Computed values

When the (S_As–S_As) defect complex in GaAs is calculated with HSE (remark: the host may rearrange around S_As–S_As(0); shallow levels aren't counted), the lowest stable charge is 0 e.

When the (Hf_Si–Hf_Si) defect complex in β-Si3N4 (space group P6_3/m) is calculated with HSE (remark: some electrons of Hf_Si–Hf_Si(-3) may be the host's own; shallow levels aren't counted), the lowest stable charge is -3 e.

We ran HSE on the point defect Ca_Hf in monoclinic HfO2 (remark: shallow levels aren't counted) and found that its lowest stable charge is -2 e.

We ran HSE on the (N_O–Hf_Al) defect complex in α-Al2O3 (space group R-3c) (remark: shallow levels aren't counted) and found that its lowest stable charge is -2 e.

When B on Si's site next to La on Hf's site in HfSiO4 (space group I41/amd) is calculated with HSE (remark: shallow levels aren't counted), the lowest stable charge is -2 e.

When the (F_i–Y_Zr) defect complex in m-ZrO2 is calculated with HSE (remark: Y_Zr–F_i can rearrange into a lower defect; shallow levels aren't counted), the lowest stable charge is -2 e.

We ran HSE on a vacancy of Ti next to interstitial H in rutile TiO2 (space group P42/mnm) (remark: sensitive to the host's soft mode; shallow levels aren't counted) and found that its lowest stable charge is -3 e.

When the (La_Zr–Al_Zr) defect complex in HfZrO4 (space group Pc) (modeled as an ordered alloy) is calculated with HSE (remark: shallow levels aren't counted), the lowest stable charge is -2 e.

When the point defect Vac_Ga in monoclinic Ga2O3 is calculated with HSE (remark: v_Ga can rearrange into a lower defect; shallow levels aren't counted), the lowest stable charge is -3 e.

We ran HSE on the (O_i–Si_C) defect complex in 4H-SiC (remark: shallow levels aren't counted) and found that its lowest stable charge is -2 e.

When the (Be_Ga–As_N) defect complex in GaN is calculated with HSE (remark: As_N–Be_Ga can rearrange into a lower defect; shallow levels aren't counted), the lowest stable charge is -1 e.

When a vacancy of Mo next to interstitial H in 2H-MoS2 (space group P63/mmc) is calculated with HSE (remark: v_Mo–H_i(-3) may not be converged; shallow levels aren't counted), the lowest stable charge is -3 e.

We ran HSE on the (Sn_In–C_O) defect complex in bixbyite In2O3 (space group Ia-3) (remark: shallow levels aren't counted) and found that its lowest stable charge is 0 e.

When the (Mg_Si–C_Si) defect complex in alpha-quartz SiO2 is calculated with HSE (remark: C_Si–Mg_Si can rearrange into a lower defect; shallow levels aren't counted), the lowest stable charge is -2 e.

We ran HSE on the (Sn_C–Si_C) defect complex in C (space group Fd-3m) (remark: Si_C–Sn_C(-2) may not be converged; shallow levels aren't counted) and found that its lowest stable charge is -2 e.

When Cl on Te's site next to P on Te's site in zinc-blende CdTe (space group F-43m) is calculated with HSE (remark: shallow levels aren't counted), the lowest stable charge is 0 e.